Simulation summary

compound	system	theory	remark	result
SiOCH model surface of methylated a-SiO₂ (2.8 Si-CH₃/nm², 1.4 OH/nm²)	reaction O-H* + Ni(dmap)2 → O-Ni(dmap)* + Hdmap (Ni(dmap)2 = bis(1-dimethylamino-2-propoxo)nickel) at a full inhibitor layer of (dimethylamino)trimethylsilane (bound by SiMe3(NMe2) + H* → SiC3H9* + C2H7N; 0.7 per nm²), 1.45 nm² supercell, gas pressure 10 Pa	transition-state theory on optB88-vdW//r2SCAN+rVV10	not checked against measurements; an unconfirmed saddle; one patch of a glass that a learned potential made; the slab may have a lower form; with estimated vibrations	log10 of the net rate per site in s⁻¹, ignoring competing reactions (150 °C) -4.9; log10 of the net rate per site in s⁻¹, ignoring competing reactions (250 °C) -2.8; log10 of the net rate per site in s⁻¹, ignoring competing reactions (350 °C) -1.5
bare Ru(0001) surface	bis(cyclopentadienyl)dimethylhafnium adsorbed on a full inhibitor layer of aniline (bound by aniline → C6H6N* + ½ H2; 1.9 per nm²), less one molecule per cell,, 1.57 nm² periodic slab model	transition-state theory on optB88-vdW//r2SCAN+rVV10	not checked against measurements; with estimated vibrations	Arrhenius activation energy of molecular desorption (250 °C) 1.45 eV; log10 of the rate constant of molecular desorption in s⁻¹ (150 °C) 3.0; log10 of the rate constant of molecular desorption in s⁻¹ (250 °C) 6.3; log10 of the rate constant of molecular desorption in s⁻¹ (350 °C) 8.6
bare (100)-oriented Ge surface reconstructed into a p(2×2) pattern of tilted dimers	reaction SiCl4 → SiCl3* + Cl*, 1.28 nm² periodic slab model	r2SCAN+rVV10	-	zero-point correction to the transition-state energy (relative to the separated reactants) 0.00 eV
amorphous Ta2O5 with 4.7 OH per nm², carrying the product of O-H* + MoOCl4 → O-MoOCl3* + HCl	H2 adsorbed, 1.27 nm² cell, gas at 10 Pa	transition-state theory on ωB97M-V//r2SCAN+rVV10	not checked against measurements; one patch of a glass that a learned potential made; the precursor's own reaction is doubtful; the slab has a lower form	log10 of the equilibrium fractional coverage by the intact molecule, ignoring reactions (250 °C) -7.7
a-MoO₃ with 4.1 OH/nm² (Mo native oxide model)	MoCl5 adsorbed on a full inhibitor layer of acetic acid (bound by AcOH + OH* → C2H3O2* + H2O; 4.1 per nm²), less one molecule per cell,, 1.46 nm² supercell, gas pressure 10 Pa	transition-state theory on r2SCAN+rVV10	not checked against measurements; a structure isn't fully relaxed; one patch of a glass that a learned potential made; the reference layer relaxed to a lower form; with estimated vibrations	log10 of the equilibrium fractional coverage by the intact molecule, ignoring reactions (400 °C) -7.0
a-HfO₂ with a surface OH coverage of 6.7 per nm²	reaction O-H* + Si3H8 → O-SiH2(SiH3)* + SiH4, 1.19 nm² supercell, gas pressure 10 Pa	transition-state theory on optB88-vdW//r2SCAN+rVV10	r2SCAN+rVV10 missed its lab check on sticking probabilities; one patch of a glass that a learned potential made; with estimated vibrations	log10 of the net rate per site in s⁻¹, ignoring competing reactions (150 °C) -6.9; log10 of the net rate per site in s⁻¹, ignoring competing reactions (250 °C) -6.0; log10 of the net rate per site in s⁻¹, ignoring competing reactions (350 °C) -5.4; log10 of the net rate per site in s⁻¹, ignoring competing reactions (450 °C) -4.9
bare TiN(100)	reaction [C2H5S]* + Ru(tmm)(CO)3 → [C2H5S]Ru(tmm)(CO)2* + CO (Ru(tmm)(CO)3 = tricarbonyl(trimethylenemethane)ruthenium) at a full inhibitor layer of diethyl sulfide (bound by Et2S → C2H5S* + C2H5*; 2.2 per nm²), less one molecule per cell,, 1.78 nm² cell	r2SCAN+rVV10	a spectator ligand has slipped on or left its metal; an unconfirmed saddle	Bader charge of the reacting S atom at the transition state -0.46 e; Bader charge of the reacting Ru atom at the transition state 0.90 e; Bader charge of the reacting C atom at the transition state 1.15 e
(110) face of tungsten with a half monolayer of atomic oxygen adsorbed in threefold hollow positions (2×1 periodicity)	reaction C3H9Si* → CH3* + C2H6Si* at a full inhibitor layer of (dimethylamino)trimethylsilane (bound by SiMe3(NMe2) → SiC3H9* + C2H6N*; 1.2 per nm²), 1.70 nm² periodic slab model	RPBE//r2SCAN+rVV10	r2SCAN+rVV10 missed its lab check on layers' densities and losses; the products may lie far above their lowest places	reaction energy (to the adsorbed products) 0.92 eV
wurtzite CoO(0001) with 5.7 bridging OH per nm² (a model of cobalt's native oxide)	reaction C6H11O* + H2O → C6H12O + OH* at a full inhibitor layer of 3-hexyne (bound by hexyne + H* → C6H11*; 2.8 per nm²), 1.40 nm² cell	optB88-vdW//r2SCAN+rVV10	r2SCAN+rVV10 missed its lab check on layers' densities and losses; this method nearly closes the oxide's gap	reaction energy (from the separated reactants to the adsorbed products) 0.11 eV; reaction energy (from the separated reactants to the separated products) 0.94 eV; desorption energy of the gaseous product 0.83 eV
Si0.5Ge0.5(100)-(2×1), with one H on each dimer atom	MoCl5 adsorbed, 1.22 nm² cell	transition-state theory on HSE06-D3(BJ)//r2SCAN+rVV10	not checked against measurements; one random arrangement of the alloy	Arrhenius activation energy of molecular desorption (250 °C) 0.97 eV; log10 of the rate constant of molecular desorption in s⁻¹ (150 °C) 5.0; log10 of the rate constant of molecular desorption in s⁻¹ (250 °C) 7.2; log10 of the rate constant of molecular desorption in s⁻¹ (350 °C) 8.7; log10 of the rate constant of molecular desorption in s⁻¹ (450 °C) 9.8
NH₂/H-terminated Si(100)-(2×1) (one of each per dimer, all NH₂ on the same side of the dimer row)	reaction Si-H* + RuO4 → Si-(RuO4·H)*, 1.18 nm² periodic slab model	rev-vdW-DF2//r2SCAN+rVV10	r2SCAN+rVV10 missed its lab check on barriers; a lower path may exist	transition-state energy (relative to the separated reactants) -0.59 eV
a-Al₂O₃ with a surface OH coverage of 7.2 per nm²	reaction MoCl5 → MoCl4* + Cl* at a full inhibitor layer of benzoic acid (bound by PhCOOH + OH* → C7H5O2* + H2O; 4.5 per nm²), 1.11 nm² periodic slab model	rev-vdW-DF2//r2SCAN+rVV10	not checked against measurements; from a constrained structure, not a true saddle; one patch of a glass that a learned potential made; the slab has a lower form	transition-state energy (relative to the separated reactants) 4.49 eV; activation barrier (from the adsorbed state) 4.97 eV; shift of the transition-state energy by the inhibitor (inhibited less uninhibited surface, each at its best site) 5.90 eV
bare Co(0001) surface	reaction [C4H9O3P]H* + MoCl5 → [C4H9O3P]MoCl4* + HCl at a full inhibitor layer of butylphosphonic acid (bound by BuPO3H2 → PC4H10O3* + ½ H2; 5.4 per nm²), 1.47 nm² supercell, gas pressure 10 Pa	transition-state theory on rev-vdW-DF2//r2SCAN+rVV10	not checked against measurements; from a constrained structure, not a true saddle; the adsorbed precursor is ionized, so this holds only at about one per cell; the final products' energy is unknown; with estimated vibrations	log10 of the net rate per site in s⁻¹, ignoring competing reactions (250 °C) -44.9; log10 of the net rate per site in s⁻¹, ignoring competing reactions (400 °C) -35.1; log10 of the net rate per site in s⁻¹, ignoring competing reactions (550 °C) -28.8
bare Cu(111) surface	reaction HfCp2Me2 → Hf(C5H5)2Me* + Me* (HfCp2Me2 = bis(cyclopentadienyl)dimethylhafnium) at a full inhibitor layer of acetic acid (bound by AcOH → C2H3O2* + ½ H2; 6.7 per nm²), less one molecule per cell,, 1.48 nm² periodic slab model	optB88-vdW//r2SCAN+rVV10	not checked against measurements; the inhibitors move aside, over an unknown barrier	reaction energy (from the separated reactants to the adsorbed products) 0.63 eV
Mo(110), with half a layer of O in threefold hollows (2×1)	reaction [C4H9S]* + HfCl4 → Cl* + [C4H9S]HfCl3 at a full inhibitor layer of butanethiol (bound by BuSH → C4H9S* + ½ H2; 5.0 per nm²), 1.82 nm² cell	optB88-vdW//r2SCAN+rVV10	not checked against measurements; from a constrained structure, not a true saddle; the products lie above the transition state; the top may be a constrained point on the way into the layer	transition-state energy (relative to the separated reactants) 0.75 eV
distorted bare cubic TaN(100) surface	MoCl5 adsorbed on a full inhibitor layer of 3-hexyne (bound by hexyne → C6H9* + ½ H2; 3.2 per nm²), 1.54 nm² periodic slab model	r2SCAN+rVV10	not checked against measurements; the adsorbed precursor is ionized, so this holds only at about one per cell; the ideal slab's distortion is peculiar to this cell	molecular adsorption energy (negative if bound) -1.81 eV
amorphous Si₃N₄ surface with 4.3 NH₂ nm⁻² and 4.3 NH nm⁻²	reaction Ru(tmm)(CO)3 → Ru(tmm)(CO)2* + CO (Ru(tmm)(CO)3 = tricarbonyl(trimethylenemethane)ruthenium) at a full inhibitor layer of octylphosphonic acid (bound by OctPO3H2 + NH2* → PC8H18O3* + NH3; 4.3 per nm²), less one molecule per cell,, 1.16 nm² periodic slab model	optB88-vdW//r2SCAN+rVV10	not checked against measurements; a lower path may exist; a structure isn't fully relaxed; energies may be too low, as the slab itself rearranged; from a constrained structure, not a true saddle; its edge-sharing tetrahedra may be unusually reactive; one patch of a glass that a learned potential made; the reference layer relaxed to a lower form; the slab has a lower form	transition-state energy (relative to the separated reactants) 6.04 eV; activation barrier (from the adsorbed state) 6.98 eV; shift of the transition-state energy by the inhibitor (inhibited less uninhibited surface, each at its best site) 5.33 eV
unpassivated (111)-oriented CoSi₂ with a terminal Si-Co-Si trilayer	reaction MoCl5 → MoCl4* + Cl* at a full inhibitor layer of aniline (bound by aniline → C6H6N* + H*; 3.6 per nm²), 1.10 nm² supercell, gas pressure 10 Pa	transition-state theory on r2SCAN+rVV10	not checked against measurements; an unconfirmed saddle; the adsorbed precursor is ionized, so this holds only at about one per cell; the product can fall back, so it assumes a further step that takes 1 s; with estimated vibrations	log10 of the net rate per site in s⁻¹, ignoring competing reactions (250 °C) 4.0; log10 of the net rate per site in s⁻¹, ignoring competing reactions (400 °C) 0.4; log10 of the net rate per site in s⁻¹, ignoring competing reactions (550 °C) -2.3
bare NiAl(110)	methoxo(methyl)bis(methylcyclopentadienyl)hafnium adsorbed, 0.92 nm² cell	optB88-vdW//r2SCAN+rVV10	not checked against measurements	molecular adsorption energy (negative if bound) -1.28 eV
amorphous WO₃ with 4.1 OH/nm² (model of the native oxide on W)	tricarbonyl(trimethylenemethane)ruthenium adsorbed on a full inhibitor layer of 3-hexyne (bound by hexyne + H* → C6H11*; 2.7 per nm²), less one molecule per cell,, 1.46 nm² periodic slab model	HSE06-D3(BJ)//r2SCAN+rVV10	not checked against measurements; one patch of a glass that a learned potential made	molecular adsorption energy (negative if bound) -0.74 eV
pristine RuO₂(110)	reaction HfCl4 → HfCl3* + Cl*, 1.18 nm² periodic slab model	rev-vdW-DF2//r2SCAN+rVV10	not checked against measurements; its electronic state is in doubt; r2SCAN+rVV10's magnetism here may be an artefact	reaction energy (from the separated reactants to the adsorbed products) -4.00 eV